DFT results

[HSE06] GeSb2Se4 (space group R3m, No. 160), sheet, 1 monolayer (remark: doubtful): ionization potential = 4.99 eV
[r²SCAN] Hf2ZrTa3N6 (hafnium zirconium tantalum nitride) (space group P3m1, No. 156), P substitutional on N (PN) (site 6 of 6), 1 of 24 replaced: density of states within about 0.4 eV of the Fermi level = 0.284 states/eV per atom
[PBE] FeS (iron sulfide), sheet (remark: doubtful): work function = 4.81 eV
[PBE] CdInAlO4 (cadmium indium aluminum oxide) (space group R3m, No. 160), Ag substitutional on Cd (AgCd), 1 of 4 replaced: lattice constant a = 3.339 Å, lattice constant c = 27.54 Å, mean distance from the doped site to its 4 nearest neighbours = 2.203 Å, change in volume per atom = -0.389 %